First-principles data

VPd (P4/mmm), (110)-oriented surface, 5.6 Å thick film by HSE06 hybrid DFT (remark: doubtful: it includes the strain energy of another functional's geometry) → surface energy σ 2.3 J/m2